Simulation summary

## HfC (Fm-3m), in tension along [100], other stresses relaxed
RPBE results
remark: past the first instability in r2SCAN
true tensile stress at 10% strain: 25.6 GPa
true tensile stress at 12.5% strain: 27.9 GPa
true tensile stress at 15% strain: 29.3 GPa
true tensile stress at 17.5% strain: 30.0 GPa
true tensile stress at 20% strain: 30.1 GPa
true tensile stress at 22.5% strain: 29.9 GPa

## LiF (Fm-3m), in tension along [111], other stresses relaxed
RPBE results
remark: past the first instability in r2SCAN
true tensile stress at 47.5% strain: 29.8 GPa
true tensile stress at 50% strain: 29.7 GPa
true tensile stress at 52.5% strain: 29.6 GPa
true tensile stress at 55% strain: 29.3 GPa
true tensile stress at 57.5% strain: 28.9 GPa

## cubic Co (#225), under [111] uniaxial tensile stress
PBEsol results
remark: past the first instability in PBEsol
true tensile stress at 12.5% strain: 33.5 GPa
true tensile stress at 15% strain: 36.8 GPa
true tensile stress at 17.5% strain: 38.9 GPa
true tensile stress at 20% strain: 40.2 GPa
true tensile stress at 22.5% strain: 41.0 GPa
true tensile stress at 25% strain: 41.2 GPa

## Mo (Im-3m), ordered alloy with Os on 1 of 16 Mo sites, neutral Mo15Os cell of symmetry Pm-3m, in tension along [100], other stresses relaxed
r²SCAN results
true tensile stress at 1% strain: 3.72 GPa
true tensile stress at 2.5% strain: 9.08 GPa
true tensile stress at 5% strain: 17.0 GPa
true tensile stress at 7.5% strain: 23.0 GPa
true tensile stress at 10% strain: 27.1 GPa
true tensile stress at 11.2% strain: 28.1 GPa

## cubic Ta (#229), under [111] uniaxial tensile stress
RPBE results
remark: past the first instability in r2SCAN
true tensile stress at 20% strain: 20.1 GPa

## titanium nitride TiN (#225), periodically ordered alloy containing 1 Mo_Ti per 8 Ti lattice sites, neutral Ti7MoN8 cell of symmetry Fm-3m, in tension along [100], other stresses relaxed
PBEsol results
true tensile stress at 15% strain: 35.3 GPa
true tensile stress at 17.5% strain: 34.4 GPa

## hexagonal indium phosphide InP (#186), wurtzite, uniaxial tension along [0001], all other stress components relaxed
RPBE results
true tensile stress at 15% strain: 9.28 GPa
true tensile stress at 16.2% strain: 9.10 GPa
true tensile stress at 17.5% strain: 8.73 GPa

## HfSi2 (Cmcm), C49 structure, axes c < a < b, in tension along [010], other stresses relaxed
r²SCAN results
true tensile stress at 30% strain: 15.7 GPa